| compound | space group | case | theory | lowest ω_opt(Γ) (< 0 if imaginary) [cm-1] |
|---|---|---|---|---|
| monoclinic HZO | Pc | -2.4% biaxial strain in the (001) plane, other dimensions held | GGA-PBEsol | 144.4 |